Relaxed structures from a DFT study of these cases:
- an O vacancy with added 2 H near the interface of Al2O3 on Ge(001)
- an O vacancy near the interface of Al2O3 on Ge(001)

They can include metastable forms and reference structures, such as a clean host or a free molecule. Learned potentials proposed many of the starting structures, and made any amorphous part.

A periodic cell (Al52Ge96H6O89), relaxed in r2SCAN:
243
Lattice="11.3521 0 0 0 11.3521 0 0.9681 0.4424 29.8057" pbc="T T T"
O 8.516 8.735 0.1
Ge 2.045 1.935 0.543
Ge 4.39 4.217 0.521
Ge 5.006 10.574 0.45
Ge 7.468 1.415 0.716
Ge 10.576 4.881 0.754
Ge 1.067 6.53 0.841
Ge 7.45 7.436 0.86
Ge 9.863 9.698 0.917
Ge 3.338 0.314 1.924
Ge 5.969 2.931 1.945
Ge 0.273 3.025 1.927
Ge 3.061 5.729 1.99
Ge 5.812 8.794 1.992
Ge 8.834 5.852 2.13
Ge 0.228 8.464 2.101
Ge 8.752 0.058 2.218
Ge 1.73 10.126 3.245
Ge 10.259 1.556 3.405
Ge 7.319 4.414 3.396
Ge 4.444 7.259 3.353
Ge 4.618 1.604 3.525
Ge 1.73 4.3 3.486
Ge 10.166 7.236 3.648
Ge 7.308 9.999 3.563
Ge 0.336 0.144 4.796
Ge 8.778 2.978 4.801
Ge 5.909 5.862 4.799
Ge 3.06 8.69 4.781
Ge 5.96 0.136 4.929
Ge 3.139 2.951 4.926
Ge 0.288 5.754 4.891
Ge 8.746 8.655 4.996
Ge 1.708 1.527 6.299
Ge 7.389 1.576 6.294
Ge 4.528 4.444 6.276
Ge 10.186 4.37 6.268
Ge 7.314 7.209 6.32
Ge 1.666 7.261 6.256
Ge 4.49 10.066 6.257
Ge 10.218 10.125 6.273
Ge 3.113 0.115 7.707
Ge 8.806 0.175 7.72
Ge 0.264 2.976 7.672
Ge 5.944 3.005 7.684
Ge 8.764 5.784 7.686
Ge 3.093 5.855 7.682
Ge 5.902 8.666 7.688
Ge 11.598 8.673 7.686
Ge 4.518 1.571 9.109
Ge 10.217 1.609 9.119
Ge 1.677 4.409 9.105
Ge 7.356 4.396 9.122
Ge 10.174 7.224 9.093
Ge 4.483 7.277 9.106
Ge 1.671 10.086 9.105
Ge 7.331 10.089 9.103
Ge 11.673 0.228 10.496
Ge 3.074 2.965 10.537
Ge 8.781 2.994 10.537
Ge 5.899 5.837 10.468
Ge 11.615 5.834 10.536
Ge 8.746 8.639 10.496
Ge 3.054 8.666 10.528
Ge 5.936 0.175 10.55
Ge 10.235 10.118 11.766
Ge 4.519 4.412 11.89
Ge 7.283 7.217 11.915
Ge 4.402 10.144 11.925
Ge 7.391 1.583 11.969
Ge 10.216 4.393 11.961
Ge 1.673 7.256 11.985
Ge 1.688 1.582 12.061
Ge 5.807 8.679 13.247
Ge 5.927 3.032 13.328
Ge 8.746 5.811 13.314
Ge 11.632 8.848 13.276
Ge 8.897 11.459 13.259
Ge 3.074 5.747 13.353
Ge 11.553 2.967 13.492
Ge 3.104 11.529 13.534
Ge 10.011 7.545 14.506
Ge 7.282 10.125 14.515
Ge 4.423 7.248 14.726
Ge 4.451 1.799 14.847
Ge 7.479 4.268 14.814
Ge 10.312 1.345 14.915
Ge 1.643 4.441 14.892
Ge 1.453 10.256 14.986
Ge 6.439 0.634 15.72
Ge 11.494 6.165 15.672
Ge 6.281 6.098 15.897
Ge 8.343 2.209 16.037
Ge 8.468 8.692 16.002
Ge 2.71 8.471 16.088
O 7.458 7.271 16.626
Ge 0.659 0.707 16.749
O 1.303 7.281 16.708
H 10.719 5.565 16.867
H 6.239 11.515 17.176
Ge 4.292 1.837 17.449
Al 2.015 4.403 17.376
O 9.051 9.483 17.427
O 3.522 8.999 17.522
O 5.941 2.985 17.611
O 3.571 3.702 17.609
H 11.329 3.165 17.731
O 5.809 5.864 17.677
O 8.645 2.184 17.867
O 6.427 9.103 18.196
O 11.9 3.74 18.257
Al 5.088 4.382 18.255
O 10.989 0.295 18.389
Al 0.977 7.132 18.509
Al 6.585 7.315 18.526
O 2.136 5.695 18.623
Al 4.736 9.101 18.714
Al 7.043 2.292 18.912
O 1.016 8.754 19.02
Al 8.261 9.276 19.005
Al 9.807 1.488 19.295
O 10.833 6.264 19.26
O 5.706 1.249 19.373
O 8.116 7.465 19.377
Al 11.378 10.111 19.541
O 5.071 7.614 19.62
Al 11.201 4.551 19.792
H 3.461 2.664 19.914
O 4.592 4.623 19.883
O 9.912 9.141 19.915
O 7.07 3.7 20.032
O 4.418 10.329 19.958
O 8.203 1.509 20.124
O 7.591 10.458 20.14
O 10.019 3.274 20.186
Al 2.851 4.975 20.192
Al 9.792 7.406 20.316
Al 5.977 11.194 20.295
O 2.681 3.013 20.37
O 10.265 0.307 20.736
O 1.361 10.785 20.759
O 1.128 4.91 20.964
O 3.063 6.498 21.136
Al 3.074 10.435 21.139
Al 8.394 3.048 21.22
Al 5.845 4.31 21.227
Al 4.627 7.45 21.35
Al 8.476 11.494 21.427
O 5.758 6.031 21.71
O 11.238 7.281 21.702
Al 11.646 0.424 21.817
O 8.841 6.942 21.817
Al 1.444 6.459 21.881
Al 2.776 2.337 22.041
O 6.3 11.465 22.049
O 3.488 0.614 22.078
O 3.51 8.953 22.051
O 4.761 3.205 22.162
O 6.243 8.417 22.167
Al 7.151 6.903 22.307
O 8.761 1.68 22.421
O 1.003 1.91 22.4
O 7.535 4.205 22.363
O 8.497 10.241 22.776
Al 4.955 0.552 23.13
Al 10.106 7.054 23.065
Al 6.764 9.763 23.201
O 11.315 10.863 23.277
O 1.765 6.463 23.539
O 2.666 3.229 23.59
Al 3.85 9.017 23.81
Al 4.413 3.411 23.887
O 5.124 10.31 23.908
O 7.479 6.412 23.979
Al 8.869 1.821 24.149
Al 0.937 2.655 24.146
Al 7.235 4.537 24.097
Al 9.79 10.201 24.06
O 10.425 5.723 24.237
O 10.078 8.399 24.198
O 4.85 1.754 24.394
O 10.325 2.83 24.406
O 4.442 7.531 24.397
O 5.411 4.742 24.549
O 7.4 2.709 24.582
O 2.601 9.969 24.707
Al 1.07 10.877 24.689
Al 0.807 5.852 24.753
O 7.157 9.052 24.899
O 9.039 11.589 24.975
O 1.359 1.203 25.138
O 0.879 4.174 25.242
Al 9.983 4.323 25.405
Al 7.69 7.403 25.422
Al 4.947 6.289 25.461
O 8.215 4.656 25.685
O 11.19 10.029 25.65
Al 10.756 8.203 25.988
Al 5.196 1.413 26.132
O 12.077 6.948 26.134
O 6.602 11.678 26.216
Al 7.329 3.194 26.339
Al 6.462 9.923 26.342
O 9.092 7.596 26.449
Al 3.279 10.101 26.43
O 3.746 0.527 26.545
O 6.376 6.828 26.502
O 2.779 3.055 26.724
O 3.798 5.829 26.731
Al 8.422 11.67 26.734
O 5.677 2.947 26.837
Al 2.155 1.401 26.88
O 8.501 2.118 27.005
Al 0.93 3.791 27.029
O 2.791 8.461 27.002
O 4.913 9.546 27
O 10.469 4 27.075
Al 2.18 6.792 27.299
O 7.974 9.928 27.347
O 1.7 10.912 27.269
Al 11.27 10.525 27.508
O 11.953 2.129 27.575
O 10.004 11.711 27.592
Al 3.491 4.317 27.655
O 10.761 8.839 27.715
Al 10.145 2.239 27.821
O 1.795 5.062 27.896
Al 9.02 8.626 27.998
Al 6.419 6.778 28.314
Al 3.906 8.561 28.485
O 6.227 5.146 28.899
O 8.022 7.415 28.926
H 5.532 10.542 28.897
O 2.633 1.306 29.003
O 2.582 7.275 29.006
Al 2.141 10.986 29.048
O 5.285 7.756 29.109
H 10.965 5.069 29.181
O 11.772 10.773 29.35
O 3.958 3.739 29.398
O 9.636 2.569 29.489
O 3.31 9.869 29.492
O 7.308 0.743 29.692

A periodic cell (Al52Ge96H6O89), relaxed in r2SCAN:
243
Lattice="11.3521 0 0 0 11.3521 0 0.9681 0.4424 29.8057" pbc="T T T"
O 8.518 8.763 0.075
Ge 5.024 10.58 0.447
Ge 2.057 1.96 0.535
Ge 4.397 4.242 0.497
Ge 7.477 1.427 0.72
Ge 10.593 4.893 0.761
Ge 1.076 6.553 0.835
Ge 7.463 7.458 0.839
Ge 9.867 9.72 0.897
Ge 3.358 0.332 1.909
Ge 0.299 3.044 1.933
Ge 5.98 2.953 1.933
Ge 3.083 5.756 1.971
Ge 5.839 8.811 1.997
Ge 8.85 5.875 2.121
Ge 0.24 8.49 2.088
Ge 8.775 0.076 2.219
Ge 1.758 10.142 3.237
Ge 4.473 7.271 3.349
Ge 10.291 1.57 3.406
Ge 7.343 4.428 3.388
Ge 4.644 1.614 3.515
Ge 1.767 4.321 3.476
Ge 10.193 7.25 3.642
Ge 7.343 10.01 3.565
Ge 0.374 0.16 4.797
Ge 8.813 2.996 4.797
Ge 5.941 5.876 4.798
Ge 3.094 8.706 4.776
Ge 5.996 0.151 4.924
Ge 3.175 2.97 4.917
Ge 0.327 5.768 4.883
Ge 8.783 8.666 4.998
Ge 1.75 1.55 6.299
Ge 7.434 1.587 6.289
Ge 10.232 4.381 6.269
Ge 4.566 4.454 6.273
Ge 7.351 7.22 6.322
Ge 1.707 7.272 6.251
Ge 4.531 10.077 6.254
Ge 10.265 10.133 6.27
Ge 3.164 0.136 7.699
Ge 8.859 0.184 7.714
Ge 0.306 2.984 7.689
Ge 5.996 3.021 7.676
Ge 8.818 5.802 7.683
Ge 3.136 5.866 7.68
Ge 0.295 8.684 7.685
Ge 5.945 8.68 7.695
Ge 4.586 1.578 9.104
Ge 10.274 1.588 9.138
Ge 1.723 4.43 9.114
Ge 7.426 4.396 9.11
Ge 10.224 7.243 9.1
Ge 4.537 7.274 9.11
Ge 1.732 10.097 9.091
Ge 7.398 10.096 9.104
Ge 0.383 0.194 10.519
Ge 3.139 2.974 10.519
Ge 8.838 2.988 10.537
Ge 5.991 5.846 10.455
Ge 3.109 8.685 10.516
Ge 8.806 8.659 10.523
Ge 6.021 0.189 10.552
Ge 11.652 5.856 10.55
Ge 4.58 4.446 11.849
Ge 10.283 10.122 11.843
Ge 7.343 7.235 11.936
Ge 4.5 10.14 11.9
Ge 1.738 1.6 12.035
Ge 7.463 1.587 12.01
Ge 10.263 4.378 11.959
Ge 1.705 7.319 11.98
Ge 5.984 3.07 13.317
Ge 3.08 5.745 13.253
Ge 8.79 5.788 13.313
Ge 5.886 8.704 13.284
Ge 11.635 8.814 13.384
Ge 9.007 11.501 13.357
Ge 11.693 3.041 13.481
Ge 3.196 11.532 13.456
Ge 10.181 7.279 14.646
Ge 7.456 10.039 14.581
Ge 4.462 7.201 14.657
Ge 4.656 1.661 14.801
Ge 7.511 4.271 14.828
Ge 2.073 4.191 14.875
Ge 1.65 10.272 14.946
Ge 10.469 1.45 14.994
Ge 11.84 5.873 15.669
Ge 6.667 0.588 15.796
Ge 6.209 6.014 15.934
Ge 2.812 8.447 16.047
Ge 8.469 2.311 16.102
Ge 8.567 8.487 16.053
O 1.354 7.312 16.626
O 7.376 7.185 16.715
Ge 0.831 0.56 16.776
H 11.161 5.333 16.972
Ge 4.311 1.688 17.266
H 6.328 11.584 17.267
O 9.091 9.356 17.449
O 3.567 9.081 17.473
O 5.757 2.994 17.594
O 5.607 5.801 17.682
O 3.161 3.522 17.768
H 2.337 5.173 17.816
O 8.636 2.474 17.936
Al 4.769 4.307 18.203
O 6.446 9.128 18.236
O 11.399 11.118 18.164
Al 1.851 2.459 18.432
Al 0.853 7.056 18.354
Al 6.556 7.303 18.51
O 2.14 5.78 18.557
Al 4.743 9.143 18.699
Al 6.95 2.415 18.937
O 11.567 3.026 18.954
Al 8.269 9.303 19.017
O 1.148 8.507 19.141
O 10.818 6.195 19.251
O 8.091 7.484 19.398
Al 11.535 9.903 19.433
O 5.651 1.338 19.468
Al 9.858 2.143 19.452
O 5.033 7.638 19.598
H 3.624 1.984 19.88
Al 11.179 4.54 19.942
O 4.375 4.605 19.873
O 9.968 9.128 19.934
O 4.412 10.364 19.953
O 8.176 1.734 20.124
O 2.685 2.194 20.09
O 6.881 3.817 20.054
Al 2.857 5.36 20.13
O 7.635 10.596 20.084
Al 9.748 7.374 20.316
Al 5.977 11.238 20.3
O 9.757 3.692 20.543
O 10.299 0.662 20.58
O 1.339 10.713 20.741
O 1.3 4.897 20.923
O 2.994 6.761 21.124
Al 3.064 10.469 21.144
Al 5.658 4.378 21.231
Al 8.179 3.185 21.317
Al 8.565 11.649 21.307
Al 4.625 7.614 21.358
Al 11.637 0.46 21.699
O 5.619 6.103 21.697
O 11.162 7.168 21.707
O 8.762 6.931 21.82
Al 1.421 6.513 21.907
Al 2.74 2.324 21.983
O 4.507 3.262 22.09
O 6.239 8.463 22.137
O 3.555 9.045 22.088
O 6.199 11.431 22.066
O 3.423 0.593 22.158
O 0.957 1.957 22.31
Al 7.069 6.897 22.308
O 8.618 1.757 22.431
O 7.25 4.25 22.422
O 8.514 10.345 22.671
Al 10.016 7.042 23.07
Al 6.776 9.849 23.133
Al 4.891 0.537 23.178
O 11.277 10.923 23.192
O 1.755 6.427 23.549
O 2.557 3.224 23.564
Al 3.854 9.069 23.846
Al 4.279 3.447 23.872
O 7.398 6.426 23.987
Al 9.76 10.247 23.991
O 5.136 10.336 23.995
Al 0.861 2.675 24.103
O 10.044 8.434 24.143
Al 8.798 1.846 24.15
Al 7.115 4.564 24.165
O 10.364 5.744 24.252
O 4.818 1.819 24.364
O 10.26 2.856 24.387
O 4.416 7.56 24.384
O 7.351 2.747 24.626
O 5.294 4.763 24.55
Al 1.036 10.91 24.615
O 2.571 10.009 24.688
Al 12.105 5.864 24.755
O 7.175 9.104 24.835
O 8.997 11.608 24.949
O 1.305 1.228 25.092
O 12.165 4.188 25.229
Al 9.921 4.34 25.411
Al 7.645 7.455 25.401
Al 4.894 6.328 25.465
O 11.172 10.061 25.59
O 8.152 4.693 25.718
Al 10.721 8.246 25.944
Al 5.166 1.467 26.112
O 12.039 6.984 26.112
O 6.57 11.73 26.191
Al 6.418 9.972 26.264
Al 7.297 3.222 26.389
O 9.06 7.633 26.41
Al 3.241 10.143 26.417
O 3.714 0.571 26.5
O 6.336 6.878 26.485
O 2.749 3.092 26.685
O 3.76 5.869 26.738
Al 8.39 11.689 26.717
Al 2.12 1.435 26.824
O 5.636 2.986 26.855
O 8.47 2.134 27.023
Al 0.888 3.816 27.012
O 2.757 8.494 26.979
O 4.883 9.58 26.957
O 10.425 4.014 27.074
O 1.679 10.954 27.243
Al 2.142 6.826 27.288
O 7.927 9.956 27.303
O 11.929 2.149 27.544
Al 11.256 10.556 27.469
Al 3.455 4.343 27.641
O 9.982 11.73 27.557
O 10.728 8.882 27.666
Al 10.124 2.249 27.815
O 1.755 5.089 27.873
Al 8.988 8.668 27.96
Al 6.402 6.817 28.299
Al 3.881 8.593 28.457
O 6.241 5.18 28.88
O 8.007 7.457 28.902
H 5.553 10.533 28.899
O 2.614 1.351 28.992
O 2.554 7.31 28.989
Al 2.122 11.033 29.024
O 5.256 7.784 29.086
H 10.978 5.071 29.193
O 11.756 10.797 29.318
O 3.947 3.777 29.378
O 9.648 2.57 29.489
O 3.295 9.914 29.45
O 7.325 0.75 29.689

A periodic cell (Al52Ge96H6O89, charge +2), relaxed in HSE06:
243
Lattice="11.3521 0 0 0 11.3521 0 0.9681 0.4424 29.8057" pbc="T T T"
O 8.526 8.723 0.078
Ge 5.012 10.539 0.425
Ge 2.057 1.946 0.501
Ge 4.389 4.218 0.469
Ge 7.463 1.397 0.689
Ge 10.585 4.851 0.724
Ge 1.062 6.519 0.81
Ge 7.46 7.427 0.82
Ge 9.874 9.689 0.865
Ge 3.337 0.287 1.871
Ge 5.958 2.909 1.905
Ge 0.289 3.004 1.902
Ge 3.068 5.711 1.947
Ge 5.826 8.768 1.976
Ge 8.836 5.824 2.087
Ge 0.226 8.444 2.068
Ge 8.761 0.033 2.183
Ge 1.748 10.085 3.199
Ge 4.462 7.218 3.32
Ge 10.28 1.517 3.368
Ge 1.749 4.269 3.447
Ge 7.328 4.374 3.353
Ge 4.62 1.561 3.482
Ge 7.328 9.966 3.532
Ge 10.174 7.195 3.61
Ge 3.069 8.64 4.74
Ge 0.351 0.086 4.753
Ge 8.79 2.93 4.755
Ge 0.302 5.703 4.848
Ge 5.92 5.81 4.764
Ge 5.968 0.092 4.889
Ge 3.144 2.9 4.885
Ge 8.755 8.606 4.96
Ge 10.206 4.306 6.227
Ge 4.545 4.375 6.232
Ge 1.689 7.192 6.214
Ge 4.508 10.002 6.213
Ge 10.244 10.058 6.231
Ge 1.721 1.46 6.26
Ge 7.407 1.519 6.25
Ge 7.33 7.155 6.284
Ge 0.267 2.885 7.637
Ge 5.956 2.934 7.641
Ge 8.787 5.722 7.636
Ge 3.113 5.772 7.64
Ge 0.259 8.585 7.639
Ge 5.91 8.6 7.655
Ge 3.13 11.391 7.662
Ge 8.823 11.45 7.666
Ge 1.698 4.306 9.049
Ge 1.697 9.979 9.044
Ge 4.549 1.476 9.066
Ge 10.221 1.505 9.094
Ge 7.375 4.332 9.059
Ge 10.197 7.139 9.066
Ge 4.517 7.174 9.069
Ge 7.364 10.013 9.059
Ge 5.961 5.762 10.447
Ge 11.673 11.422 10.441
Ge 3.096 2.86 10.483
Ge 8.766 2.917 10.476
Ge 11.628 5.703 10.481
Ge 8.743 8.541 10.465
Ge 3.07 8.55 10.468
Ge 5.982 11.446 10.515
Ge 4.56 4.311 11.815
Ge 4.496 9.975 11.833
Ge 10.223 9.995 11.758
Ge 10.186 4.29 11.908
Ge 1.689 7.118 11.913
Ge 7.329 7.132 11.947
Ge 1.69 1.432 11.959
Ge 7.389 1.552 11.961
Ge 11.548 8.57 13.21
Ge 8.896 11.407 13.203
Ge 3.159 5.651 13.264
Ge 8.775 5.69 13.35
Ge 5.842 8.572 13.296
Ge 3.159 11.346 13.344
Ge 11.533 2.806 13.353
Ge 5.934 3.023 13.364
Ge 7.319 10.116 14.48
Ge 1.682 4.25 14.638
Ge 4.605 1.462 14.719
Ge 10.127 7.249 14.694
Ge 1.656 9.849 14.673
Ge 4.512 7.042 14.773
Ge 10.192 1.337 14.895
Ge 7.472 4.274 14.928
Ge 6.502 0.548 15.893
H 1.626 1.219 15.867
Ge 2.764 2.469 15.947
Ge 11.689 5.838 15.883
Ge 8.563 8.72 15.967
Ge 2.775 8.198 16.066
Ge 8.322 2.273 16.177
Ge 6.379 6.146 16.151
Ge 11.769 11.247 16.26
O 7.287 7.636 16.71
O 1.453 7.018 16.834
H 11.009 5.143 17.075
H 6.164 11.267 17.221
O 3.536 9.093 17.322
O 9.113 9.7 17.297
O 6.084 3.259 17.637
O 2.751 2.564 17.671
O 6.05 6.061 17.937
O 11.876 10.886 17.945
O 8.717 2.374 17.962
O 6.208 9.517 18.539
Al 1.108 6.752 18.635
Al 5.662 4.533 18.705
Al 6.614 7.72 18.655
Al 4.453 9.171 18.745
H 5.04 1.237 18.765
Al 1.754 3.295 18.839
O 1.896 5.141 18.83
Al 7.076 2.434 18.872
Al 8.775 9.515 19.002
O 11.368 3.164 19.066
O 5.899 1.089 19.167
O 1.522 8.304 19.234
O 10.821 6.26 19.345
O 8.24 7.824 19.349
Al 11.961 9.776 19.356
Al 9.844 2.255 19.595
O 4.973 7.737 19.621
O 10.339 9.165 19.777
O 4.464 4.752 19.901
O 4.274 10.489 19.88
O 6.8 3.914 20.006
O 7.939 10.672 19.995
Al 6.144 10.84 19.989
O 8.109 1.862 20.217
Al 11.081 4.657 20.165
O 2.516 3.125 20.4
Al 2.793 4.975 20.436
Al 9.882 7.493 20.368
O 10.278 0.787 20.602
O 9.646 3.801 20.678
O 1.387 10.762 20.698
O 3.01 6.579 21.205
Al 3.096 10.554 21.176
Al 5.643 4.455 21.344
O 1.037 5.048 21.276
Al 8.457 0.376 21.381
Al 4.551 7.563 21.363
Al 8.171 3.207 21.454
Al 11.621 0.478 21.686
O 5.675 6.183 21.717
O 8.799 6.991 21.779
O 11.177 7.421 21.756
O 6.293 11.426 21.785
Al 2.731 2.422 22.007
Al 1.41 6.654 21.983
O 3.537 9.051 22.04
O 3.476 0.714 22.057
O 6.293 8.532 22.068
O 4.561 3.325 22.16
Al 7.109 6.99 22.314
O 0.979 1.92 22.377
O 7.201 4.282 22.435
O 8.596 1.79 22.51
O 8.517 10.39 22.694
Al 5.016 0.633 22.968
Al 10.022 7.115 23.088
Al 6.804 9.861 23.119
O 11.298 10.906 23.169
O 2.583 3.264 23.605
O 1.703 6.711 23.639
Al 3.894 9.134 23.799
O 5.178 10.424 23.806
Al 4.31 3.453 23.927
O 7.453 6.47 23.969
Al 9.784 10.285 24.005
Al 0.877 2.701 24.118
Al 8.825 1.887 24.226
Al 7.118 4.621 24.192
O 10.369 5.795 24.24
O 9.985 8.478 24.183
O 4.894 1.805 24.288
O 4.474 7.627 24.338
O 10.276 2.901 24.405
O 7.37 2.806 24.623
O 5.304 4.815 24.563
Al 1.06 10.936 24.597
O 2.614 10.054 24.656
Al 12.102 5.935 24.764
O 7.146 9.126 24.834
O 9.027 11.633 24.966
O 1.303 1.248 25.101
O 0.819 4.25 25.216
Al 9.936 4.39 25.413
Al 7.653 7.488 25.402
Al 4.882 6.39 25.451
O 11.197 10.084 25.575
O 8.16 4.736 25.731
Al 5.19 1.455 26.049
Al 10.709 8.274 25.956
O 12.002 7.001 26.164
O 6.596 11.734 26.173
Al 6.441 9.985 26.284
Al 7.3 3.251 26.383
O 9.051 7.65 26.429
Al 3.25 10.169 26.394
O 3.722 0.6 26.468
O 6.33 6.91 26.47
O 2.745 3.122 26.667
O 3.747 5.902 26.715
Al 8.403 11.706 26.721
Al 2.129 1.459 26.816
O 5.636 2.978 26.804
O 4.887 9.61 26.926
O 8.485 2.157 26.987
Al 0.896 3.845 26.996
O 2.765 8.517 26.969
O 10.435 4.043 27.072
O 1.688 10.971 27.227
Al 2.13 6.852 27.283
O 7.935 9.976 27.315
Al 11.26 10.589 27.444
O 11.936 2.181 27.536
Al 3.446 4.372 27.619
O 9.989 11.76 27.561
O 10.71 8.929 27.658
Al 10.133 2.278 27.8
O 1.765 5.108 27.878
Al 8.984 8.679 27.964
Al 6.384 6.828 28.281
Al 3.864 8.608 28.45
O 6.22 5.19 28.866
O 7.987 7.462 28.897
H 5.558 10.479 28.878
O 2.61 1.351 28.964
O 2.527 7.34 28.982
Al 2.123 11.033 28.998
O 5.235 7.789 29.068
H 10.962 5.022 29.16
O 11.763 10.793 29.31
O 3.944 3.765 29.364
O 9.614 2.574 29.471
O 3.297 9.929 29.453
O 7.301 0.721 29.691
